amorphous oxide with a metal composition of In:Ga:Zn = 1:1:4, O atom (neighbours Ga at 1.87 Å (which has 3 O), Zn at 1.98 Å (4 O), In at 2.28 Å (5 O), In at 2.57 Å (6 O); 2.77 Å from the defect) at an O vacancy holding two H (charge 0; as two H on metals; the missing O was bonded to 2 Ga and 1 Zn; nearest metals Zn at 1.9 Å, Ga at 1.9 Å, Ga at 2.1 Å, Ga at 3.0 Å and Ga at 3.1 Å) | LAK on r2SCAN geometries (remark: such values missed their lab check; a learned potential made the glass; includes a lasting rearrangement of the glass) | ¹⁷O quadrupole coupling C_Q (eQV_zz/h) 1.93 MHz | electric-field-gradient (EFG) asymmetry η 0.85
reduced-density amorphous InGaZnO4 (ρ = 4.75 g cm⁻³), O atom (bonded to 1 In, 1 Ga and 1 Zn; 3.68 Å from the defect) at interstitial H (charge -1; as H on metal; nearest metals Zn at 1.7 Å, In at 2.2 Å, In at 2.2 Å, Ga at 2.9 Å and In at 3.3 Å) | DFT (r2SCAN) (remark: such values missed their lab check; a learned potential made the glass; usually not the lowest form at this charge; includes a lasting rearrangement of the glass) | ¹⁷O quadrupole coupling C_Q (eQV_zz/h) 5.70 MHz | electric-field-gradient (EFG) asymmetry η 0.49
amorphous In-Ga-Zn oxide (In:Ga:Zn = 3:1:1), O atom (bonded to 2 In and 1 Zn; 3.55 Å from the defect) at interstitial H (charge -1; as H on metal; nearest metals In at 1.9 Å, In at 2.1 Å, In at 2.9 Å, In at 3.2 Å and In at 3.7 Å) | DFT (r2SCAN) (remark: such values missed their lab check; a learned potential made the glass; usually not the lowest form at this charge; includes a lasting rearrangement of the glass) | ¹⁷O quadrupole coupling C_Q (eQV_zz/h) 5.14 MHz | electric-field-gradient (EFG) asymmetry η 0.59
a-GaZnO (Ga:Zn = 1:5), O atom (bonded to 4 Zn; 3.04 Å from the defect) at interstitial H (charge +1; as a hydroxyl; nearest metals Zn at 2.3 Å, Zn at 2.4 Å, Zn at 2.5 Å, Zn at 2.7 Å and Zn at 2.7 Å) | LAK on r2SCAN geometries (remark: such values missed their lab check; a learned potential made the glass; includes a lasting rearrangement of the glass; the sign means little, as η is near 1) | ¹⁷O quadrupole coupling C_Q (eQV_zz/h) -2.12 MHz
amorphous oxide with a metal composition of In:Ga:Zn = 2:2:1, O atom (bonded to 2 Ga and 2 Zn; 2.52 Å from the defect) at interstitial H (charge -1; as H on metal; nearest metals Ga at 1.7 Å, Zn at 1.8 Å, Zn at 2.7 Å, Ga at 3.0 Å and Ga at 3.1 Å) | LAK on r2SCAN geometries (remark: such values missed their lab check; a learned potential made the glass; usually not the lowest form at this charge) | ¹⁷O quadrupole coupling C_Q (eQV_zz/h) -2.83 MHz
amorphous oxide with a metal composition of In:Ga:Zn = 10:1:1, O atom (bonded to 2 In and 1 Ga; 2.80 Å from the defect) at interstitial H (charge -1; as H on metal; nearest metals In at 1.9 Å, In at 2.3 Å, In at 2.9 Å, Ga at 3.1 Å and Ga at 3.4 Å) | DFT (r2SCAN) (remark: such values missed their lab check; a learned potential made the glass; usually not the lowest form at this charge) | ¹⁷O quadrupole coupling C_Q (eQV_zz/h) 4.11 MHz | electric-field-gradient (EFG) asymmetry η 0.76
amorphous oxide with a metal composition of In:Ga:Zn = 1:3:2, O atom (bonded to 3 Ga; 3.54 Å from the defect) at interstitial H (charge +1; as a hydroxyl; nearest metals Ga at 2.4 Å, Zn at 2.5 Å, Ga at 2.9 Å, In at 3.0 Å and In at 3.0 Å) | HSE06 on r2SCAN geometries (remark: such values missed their lab check; a learned potential made the glass) | ¹⁷O quadrupole coupling C_Q (eQV_zz/h) 5.75 MHz
amorphous oxide with a metal composition of In:Ga:Zn = 1:3:6, O atom (bonded to 4 Zn; 2.98 Å from the defect) at an O vacancy holding one H (charge +1; as H on metal; the missing O was bonded to 1 In, 2 Ga and 1 Zn; nearest metals Ga at 1.8 Å, Zn at 1.9 Å, In at 2.6 Å, Ga at 2.9 Å and Ga at 3.3 Å) | LAK on r2SCAN geometries (remark: such values missed their lab check; a learned potential made the glass; includes a lasting rearrangement of the glass) | ¹⁷O quadrupole coupling C_Q (eQV_zz/h) 1.50 MHz
a-GaZnO (Ga:Zn = 1:2), O atom (bonded to 1 Ga and 2 Zn; to 1 Ga and 3 Zn without the defect; 3.17 Å from the defect) at an O vacancy holding two H (charge 0; as two H on metals; the missing O was bonded to 1 Ga and 3 Zn; nearest metals Zn at 1.6 Å, Ga at 1.9 Å, Zn at 1.9 Å, Zn at 3.0 Å and Zn at 3.2 Å) | DFT (r2SCAN) (remark: such values missed their lab check; a learned potential made the glass) | ¹⁷O quadrupole coupling C_Q (eQV_zz/h) 3.10 MHz | electric-field-gradient (EFG) asymmetry η 0.68
amorphous oxide with a metal composition of In:Ga:Zn = 4:2:3, O atom (bonded to 2 Ga and 1 Zn; to 2 Ga and 2 Zn without the defect; 3.10 Å from the defect) at an O vacancy (charge 0; the missing O was bonded to 1 In, 1 Ga and 2 Zn; nearest metals Ga at 1.7 Å, Zn at 1.9 Å, Zn at 2.0 Å, In at 2.9 Å and Ga at 3.2 Å) | LAK on r2SCAN geometries (remark: such values missed their lab check; a learned potential made the glass) | ¹⁷O quadrupole coupling C_Q (eQV_zz/h) 1.92 MHz
a-InZnO (In:Zn = 1:1), O atom (of a hydroxyl; neighbours In at 2.15 Å (which has 6 O), In at 2.24 Å (5 O), In at 2.36 Å (6 O); H at 1.065 Å; 1.06 Å from the defect) at interstitial H (charge +1; as a hydroxyl; nearest metals In at 2.6 Å, In at 2.6 Å, In at 2.7 Å, In at 2.8 Å and In at 2.8 Å) | DFT (r2SCAN) (remark: such values missed their lab check; a learned potential made the glass; includes a lasting rearrangement of the glass) | ¹⁷O quadrupole coupling C_Q (eQV_zz/h) 2.02 MHz | electric-field-gradient (EFG) asymmetry η 0.62
a-InGaO (In:Ga = 1:1), O atom (bonded to 1 In and 2 Ga; 3.65 Å from the defect) at interstitial H (charge +1; as a hydroxyl; nearest metals In at 2.6 Å, In at 2.7 Å, Ga at 2.8 Å, In at 2.8 Å and Ga at 2.9 Å) | LAK on r2SCAN geometries (remark: such values missed their lab check; a learned potential made the glass) | ¹⁷O quadrupole coupling C_Q (eQV_zz/h) 3.49 MHz
amorphous In-Ga-Zn oxide (In:Ga:Zn = 2:1:1), O atom (bonded to 2 In and 1 Ga; 2.26 Å from the defect) at an O vacancy (charge +2; the missing O was bonded to 1 In and 2 Ga; nearest metals Ga at 2.3 Å, In at 2.5 Å, Ga at 2.6 Å, In at 3.1 Å and In at 3.6 Å) | LAK on r2SCAN geometries (remark: such values missed their lab check; a learned potential made the glass) | ¹⁷O quadrupole coupling C_Q (eQV_zz/h) 5.35 MHz
Ga2O3 with an amorphous structure, O atom (bonded to 3 Ga at 1.87 to 2.06 Å), defect-free, melt-quenched sample 1 | DFT (r2SCAN) (remark: such values missed their lab check; a learned potential made the glass) | ¹⁷O quadrupole coupling C_Q (eQV_zz/h) -4.20 MHz | electric-field-gradient (EFG) asymmetry η 0.59
amorphous In-Zn oxide (In:Zn = 5:1), O atom (bonded to 1 In and 3 Zn; 3.57 Å from the defect) at an O vacancy holding one H (charge +1; as H on metal; the missing O was bonded to 1 In and 2 Zn; nearest metals In at 1.8 Å, Zn at 2.1 Å, Zn at 2.7 Å, In at 3.6 Å and In at 3.6 Å) | HSE06 on r2SCAN geometries (remark: such values missed their lab check; a learned potential made the glass) | ¹⁷O quadrupole coupling C_Q (eQV_zz/h) -2.94 MHz
amorphous oxide with a metal composition of In:Ga:Zn = 2:1:2, O atom (bonded to 3 In and 1 Zn; 3.33 Å from the defect) at an O vacancy holding two H (charge 0; as two H on metals; the missing O was bonded to 2 In, 1 Ga and 1 Zn; nearest metals Zn at 1.9 Å, In at 2.2 Å, Ga at 2.3 Å, In at 2.6 Å and Zn at 3.1 Å) | HSE06 on r2SCAN geometries (remark: such values missed their lab check; a learned potential made the glass; includes a lasting rearrangement of the glass; the sign means little, as η is near 1) | ¹⁷O quadrupole coupling C_Q (eQV_zz/h) -2.05 MHz